Computed values

transition-state theory on HSE06-D3(BJ)//r2SCAN+rVV10 run on Si(001)-2x1:Cl, reaction Ge2H6(g) + Cl* → GeH3* + GeH3Cl(g) (exchange with a surface group; the two bonds swap partners) at a surface Ge atom next to Si, 2.36 nm² cell (remark: not checked against measurements; a lower path may exist) finished: log10(rate/s⁻¹) per free site from the gas at 1 Torr, 400 °C = -12.5, log10(rate/s⁻¹) per free site from the gas at 1 Torr, 600 °C = -9.3, log10(rate/s⁻¹) per free site from the gas at 1 Torr, 800 °C = -7.2, log10(rate/s⁻¹) per free site from the gas at 1 Torr, 1000 °C = -5.8, log10 of the rate constant in s⁻¹ from the adsorbed state at 400 °C = -4.1, log10 of the rate constant in s⁻¹ from the adsorbed state at 600 °C = -0.5
transition-state theory on rev-vdW-DF2//r2SCAN+rVV10 run on α-cristobalite SiO2(101) with a surface fluorine density of 4.9 nm⁻², etch step (*O)SiF3 + COF2(g) → *OCOF + SiF4(g) (COF2 breaking the last Si-O back bond; once the site has reacted with 2 HF), 1.63 nm² cell (remark: r2SCAN+rVV10 missed its lab check on barriers) finished: log10(r/s⁻¹) for barrier crossing per vacant site from the gas at 1 Torr and 25 °C = -30.3, log10(r/s⁻¹) for barrier crossing per vacant site from the gas at 1 Torr and 250 °C = -17.5, log10(r/s⁻¹) for barrier crossing per vacant site from the gas at 1 Torr and 600 °C = -10.5, log10 of the rate constant in s⁻¹ for reaction from the adsorbed state at 25 °C = -24.8, log10 of the rate constant in s⁻¹ for reaction from the adsorbed state at 250 °C = -9.9, log10 of the rate constant in s⁻¹ for reaction from the adsorbed state at 600 °C = -2.0
transition-state theory on ωB97M-V//r2SCAN+rVV10 with a CCSD(T) cluster correction run on H-covered Si(110), reaction Si3H8(g) + H* → Si2H5* + SiH4(g) (exchange with a surface group; the molecule's Si atom gives one of its own H atoms to the leaving group, and takes the surface's) at a surface Si atom, 1.25 nm² cell (remark: not checked against measurements) finished: log10(rate/s⁻¹) per free site from the gas at 1 Torr, 400 °C = -9.8, log10(rate/s⁻¹) per free site from the gas at 1 Torr, 600 °C = -7.2, log10(rate/s⁻¹) per free site from the gas at 1 Torr, 800 °C = -5.5, log10(rate/s⁻¹) per free site from the gas at 1 Torr, 1000 °C = -4.3, log10 of the rate constant in s⁻¹ from the adsorbed state at 400 °C = -1.2, log10 of the rate constant in s⁻¹ from the adsorbed state at 600 °C = 1.9